Calculated properties

Task: estimate the ωB97X-D3(BJ) result for gaseous ReCl3 (name: rhenium trichloride).
Answer: shortest Re–Cl bond length (central atom to ligand) 2.246 angstrom, longest centre–ligand distance r_max(Re–Cl) 2.255 angstrom, narrowest Cl–Re–Cl angle 95 degrees and widest Cl–Re–Cl angle 132 degrees